Simulation summary

r²SCAN gives Ni<sub>3</sub>Sn<sub>2</sub>Sb<sub>2</sub> in Cm, monoclinic a ΔE<sub>f</sub> of -0.16 eV/atom.
DFT-LDA gives Ti<sub>2</sub>Co<sub>3</sub>Ir in Pmn2<sub>1</sub>, orthorhombic (remark: doubtful: it includes the strain energy of another functional's geometry) a ΔE<sub>f</sub> of -0.49 eV/atom.
GAM gives In<sub>3</sub>Al<sub>2</sub>GaAs<sub>3</sub>Sb<sub>3</sub> in P31m, trigonal a ΔE<sub>f</sub> of 0.04 eV/atom.
r2SCAN-L predicts that Ti<sub>3</sub>RuZn<sub>2</sub> in P4/mmm, tetragonal (remark: doubtful: it includes the strain energy of another functional's geometry) has a ΔE<sub>f</sub> of -0.38 eV/atom.